Crystal	Symmetry	Functional	Result	expt.
CsCl-type AlSc	-	the RPA on formation and cohesion (on PBEsol's orbitals)	atomisation energy per atom within the random phase approximation (RPA) 3.87 eV per atom; ΔEf^RPA -0.46 eV per atom	-
Ti2Ag	I4/mmm	the RPA on formation and cohesion (on PBEsol's orbitals)	atomisation energy per atom within the random phase approximation (RPA) 3.89 eV per atom	-
KTl	P6_3/mmc	the RPA on formation and cohesion (on PBEsol's orbitals)	atomisation energy per atom within the random phase approximation (RPA) 1.54 eV per atom; ΔEf^RPA -0.05 eV per atom	KTl (Cmce): formation enthalpy = -13.5 kcal/mol, or -0.293 eV/atom (298 K)
ordered TiGa0.5Al0.5	P4/mmm	the RPA on formation and cohesion (on PBEsol's orbitals)	atomisation energy per atom within the random phase approximation (RPA) 4.10 eV per atom	-
Al11Ti5	I-4m2	the RPA on formation and cohesion (on PBEsol's orbitals)	atomisation energy per atom within the random phase approximation (RPA) 3.98 eV per atom	-
AsLiSr	Pnma	the RPA on formation and cohesion (on PBEsol's orbitals)	atomisation energy per atom within the random phase approximation (RPA) 3.09 eV per atom	-
MnP4	Cc	the RPA on formation and cohesion (on PBEsol's orbitals)	atomisation energy per atom within the random phase approximation (RPA) 3.58 eV per atom	-
alpha-ZrSi	Pnma	the RPA on formation and cohesion (on PBEsol's orbitals)	atomisation energy per atom within the random phase approximation (RPA) 6.11 eV per atom	-
3R-Cl2Zr	R3m	the RPA on formation and cohesion (on PBEsol's orbitals)	atomisation energy per atom within the random phase approximation (RPA) 4.54 eV per atom	-
calcite-type BO3Sc	-	the RPA on formation and cohesion (on PBEsol's orbitals)	atomisation energy per atom within the random phase approximation (RPA) 6.52 eV per atom; ΔEf^RPA -3.25 eV per atom	-
B3Cr5	I4/mcm	the RPA on formation and cohesion (on PBEsol's orbitals)	atomisation energy per atom within the random phase approximation (RPA) 4.79 eV per atom; ΔEf^RPA -0.41 eV per atom	formation enthalpy = -0.3225 eV/atom (tetragonal, 298 K)
BaSb	P-6m2	the RPA on formation and cohesion (on PBEsol's orbitals)	atomisation energy per atom within the random phase approximation (RPA) 3.37 eV per atom; ΔEf^RPA -1.14 eV per atom	-
B2MoSiTi4	I4/mcm	the RPA on formation and cohesion (on PBEsol's orbitals)	atomisation energy per atom within the random phase approximation (RPA) 5.60 eV per atom	-
Ba2O4Ti	Fmm2	the RPA on formation and cohesion (on PBEsol's orbitals)	atomisation energy per atom within the random phase approximation (RPA) 5.72 eV per atom	-
Mg2Ru5Sn3	C2/m	the RPA on formation and cohesion (on PBEsol's orbitals)	atomisation energy per atom within the random phase approximation (RPA) 4.63 eV per atom	-
Heusler Ru2SiTi	-	the RPA on formation and cohesion (on PBEsol's orbitals)	atomisation energy per atom within the random phase approximation (RPA) 6.31 eV per atom	-